DFT results

PET-MAD-S 1.6 (machine-learned potential) gives Cd2H3F (space group Pn-3m) a volume of 11.7 Å³ per atom.
PBEsol gives the (110) surface of YScN2 (space group P4/mmm) (7.0 Å thick layer) a surface energy of 1.10 J/m².
PET-OMAD-S (machine-learned potential) predicts that Ga_Si in HfSiC2 (space group P63mc) (+0.8% biaxial strain in the (0001) plane (indexed on the ordered cell), 1 in 8) has a substitution energy of 1.38 eV.
r2SCAN predicts that InGaP2 (space group Pmn21) has a lattice constant a of 4.003 Å, a lattice constant b of 8.049 Å and a lattice constant c of 5.677 Å.
r2SCAN gives HfTi7Si8 (space group Fmmm) a density of states within about 0.4 eV of the Fermi level of 0.556 states/eV per atom.
PET-OMAD-S (machine-learned potential) gives GaAlSe3 (space group R3c) a bulk modulus of 76 GPa.
r²SCAN+rVV10 predicts that Ge2Sb2Se5 (space group P-3m1) has a hole mass (harmonic mean over directions) of 0.199 m_e.
PBE predicts that a neutral Na vacancy in NaLiNb2O6 (space group R3) (40-atom cell) (remark: doubtful: the moment doesn't fit the electron count, so bands are partly filled on this k-mesh) has a net spin moment of the cell of 0.867 μB and a largest spin moment on one atom of 0.053 μB.
HSE06@PBE gives a 2D slab of In2SeS (space group P63mc) (1-layer-thick film) (remark: doubtful) an ionization potential of 6.78 eV.
Measurements on ZnGeN2 (Pna21) find a band gap of 3.4 eV (direct). HSE06@PBE predicts that β-NaFeO2-type zinc germanium dinitride has a theoretical band gap of 3.17 eV.
When Si3N4 (phase not stated) is measured, the mean surface energy is 1.8 J/m² (clean powder). PBE+D3 gives the (0001) surface of beta-Si3N4 (space group P63/m) (7.3 Å film) (remark: doubtful: it includes the strain energy of another functional's geometry) a surface energy of 2.96 J/m².
PBE predicts that LaB5C (space group P4mm) has a density of states within about 0.4 eV of the Fermi level of 0.246 states/eV per atom.
In experiments on TiO2 (rutile, P42/mnm), the mean surface energy is 2.2 J/m² (surface enthalpy). SevenNet-0 (machine-learned potential) gives the (100) surface of rutile titanium(IV) oxide (11.5 Å thick layer) a surface energy of 0.59 J/m².
LDA gives a 2D slab of WMoS2Te2 (space group Cm) (2-layer) an ionization potential of 5.23 eV.
PBE predicts that the (001) surface of pyrite-type CdSe2 (space group Pa-3) (6.7 Å thick layer) has a mean distance to the nearest neighbour of 2.519 Å, a distance between the film's outermost nuclei of 5.010 Å and a shortest distance between two atoms of 2.410 Å.
r²SCAN+D3(BJ) predicts that B_Be in α-beryllium diiodide (space group Ibam) (25% B substitution) (remark: doubtful) has a net spin moment of the cell of 0.993 μB.
PBEsol predicts that the (010) surface of Au2AgSn (space group Cmcm) (10.2 Å film) has a work function of 4.65 eV.
r2SCAN gives Li_Pt (site 2 of 3) in AgPt3Au2 (space group C2) (16.7% Li substitution) a density of states within about 0.4 eV of the Fermi level of 0.563 states/eV per atom.
PBEsol gives the (0001) surface of Sr3AlN3 (space group P63/m) (10.7 Å thick layer) an electron affinity of 2.81 eV.
PBE+D3(BJ) predicts that a 2D slab of Hg2SiO4 (space group Fddd) (1-layer-thick film) has an electron affinity of 3.86 eV.
PBEsol gives In_Cd (site 2 of 2) in MgCd2S3 (space group P63mc) (1/12 substitution) (remark: doubtful: it includes the strain energy of another functional's geometry) a substitution energy of 1.03 eV.
PBE0@PBE predicts that CsYHgS3 (space group Cmcm) has a theoretical band gap of 3.71 eV.
PBE+D3(BJ) gives a 2D slab of HfSSe (space group P-3m1) (1-layer-thick film) an ionization potential of 5.71 eV.
PET-OMAD-S (machine-learned potential) gives AlMo (space group Cmmm) a volume of 14.9 Å³ per atom.